Computed values

CrB-type YSi [Cmcm] by DFT (r2SCAN) => bulk modulus B<sub>0</sub> 93 GPa
C<sub>4</sub>Nb<sub>3</sub>Zr [I4/mmm] by DFT (r2SCAN) => magnetic moment per atom 0.00 μ_B/atom
CsO<sub>2</sub>Tl [P6<sub>3</sub>/mmc] by DFT (r2SCAN) => bulk modulus B<sub>0</sub> 80 GPa
GaIrTi<sub>6</sub> [Pm-3], (321) surface plane by DFT (LDA) => work function 3.92 eV
Rh2UO6 [P42/mnm], (103) surface by DFT (r2SCAN) => surface energy σ 1.62 J/m2
1T-HfSe<sub>2</sub> [P-3m1] by r2SCAN+D4 => volume 25.7 Å³ per atom
MgTa2O6 [P42/mnm], temperature: 300, mass of: Ta, mass: 121.8 by Boltzmann equation in the hybrid HSE06, with Ta's mass set to 121.8 => relative coherence contribution to the lattice thermal conductivity at 300 K (BTE, HSE06, mass of one element modified) 8.98 %, four-phonon scattering fraction for heat-carrying phonons at 300 K (BTE, HSE06, one element's mass changed) 13.0 %, MFP above which phonons carry half of the heat at 300 K (HSE06 Boltzmann transport, mass of one element altered) 24.6 nm, a-axis lattice thermal conductivity at 300 K (BTE, HSE06, atomic mass of one element modified) 7.18 W m-1 K-1, HSE06 phonon thermal conductivity in the b direction at 300 K from Boltzmann transport theory with one element's mass artificially altered 7.18 W m-1 K-1, lattice thermal conductivity along the c axis at 300 K (BTE, HSE06) with the atomic mass of one element altered 6.50 W m-1 K-1
S<sub>4</sub>Sn<sub>3</sub> [C2/m] by strained cells' levels (r2SCAN, without spin-orbit coupling) => electron deformation potential 2.3 eV